Al2B2N3As in P3m1 | rev-vdW-DF2 | heat of formation: -0.37 eV/atom
HfTiRhAg3 in P4mm | SCAN (remark: doubtful: it includes the strain energy of another functional's geometry) | heat of formation: -0.29 eV/atom